DFT results

| formula | symmetry | system | functional | shortest B–N bond length at peak stress among bonds present in the unstrained crystal [Å] | maximum B–N bond length at peak stress (bonds as defined in the unstrained crystal) [Å] |
|---|---|---|---|---|---|
| boron nitride (BN) | P6₃mc, No. 186 | wurtzite-type, stretched along [101̄0] with transverse and shear stresses relaxed to zero | r²SCAN | 1.55 | 1.78 |